First-principles data

r2SCAN predicts that Ba2InTaO6 (space group Fm-3m) has a calculated density of 7.73 g/cm^3, a decomposition energy ΔE_d (compound minus competing phases) of -87 meV per atom and a cohesive energy of 6.13 eV per atom.
r2SCAN gives cubic IrMn3Si (space group P2_13, cubic) an enthalpy of formation of -0.48 eV per atom.
r2SCAN gives orthorhombic ReTiF8 (space group Cmmm, orthorhombic) a calculated density of 5.24 g/cm^3, a decomposition energy ΔE_d (compound minus competing phases) of 81 meV per atom and a cohesive energy of 4.79 eV per atom.
HSE06 predicts that monoclinic SnMg2F6 (space group C2, monoclinic) has a computed band gap of 4.71 eV.